Calculated properties

r2SCAN gives an As_{Sn} center (site 2 of 6) in Sn3Ge4 in P1 (1 in 12) a lattice constant a of 4.290 Å, a cell length b of 9.582 Å, a c-axis lattice parameter of 10.45 Å, an average distance from the impurity site to the 4 nearest atoms of 2.654 Å and a relative change in volume per atom of -0.590 %.
r2SCAN gives a S_{As} center (site 1 of 2) in CaAsSe3 in P1 (1 in 6) (remark: doubtful: it includes the strain energy of another functional's geometry) a substitutional energy of 1.24 eV.
r2SCAN gives a neutral Ga_{In} center (site 3 of 3) in In5Ga3As8 in P3m1 (32-atom cell) an average outward relaxation of the first-neighbor shell around the defect of -0.122 Å and a largest displacement magnitude among host-lattice atoms of 0.144 Å.
HSE06 gives a Be_{Mg} center (site 1 of 2) in Mg3Pb5S8 in Amm2 (1 in 6) (remark: doubtful: it includes the strain energy of another functional's geometry) a substitutional energy of 1.67 eV.
AM05 predicts that a neutral V_{Se} center (4-fold site) in CsGaSe2 in C2 (32-atom cell, from the pure elements) (remark: doubtful: it includes the strain energy of another functional's geometry) has a defect formation energy of 2.28 eV.
PBEsol predicts that the Pb3CdSnTe5 (010) surface in Cm (9.0 Å film) has an E_surf of 0.28 J/m2.
rev-vdW-DF2 predicts that the NbAu2 (11-20) surface in P6/mmm (11.6 Å film) has a work function Φ of 5.39 eV.
LDA predicts that SrMg2Rh in R3m (remark: doubtful: it includes the strain energy of another functional's geometry) has a ΔE_f of -0.20 eV/atom.
HSE12 predicts that L12 Ni3Ge in Pm-3m (remark: doubtful: the average over energy may be far from the value at the Fermi level itself, and can even change the other way) has a N(E) within ~0.4 eV of E_F of 0.390 states/eV per atom.
r2SCAN predicts that the (11-20) surface of BaMg2Ag4Zn in R-3m (11.5 Å film) has a work function Φ of 3.39 eV.
PBEsol gives Cr9CoIr2 in Immm a density ρ of 10.81 g cm⁻³, an average distance from each atom to its closest neighbor of 2.369 Å, a lattice constant a of 4.085 Å, a cell length b of 7.979 Å, a c-axis lattice parameter of 8.592 Å and an average distance d_avg from Ir to the 14 nearest atoms of 2.657 Å.
optB88-vdW gives Sc3As2Se in Immm a N(E) within ~0.2 eV of E_F of 0.338 states/eV per atom.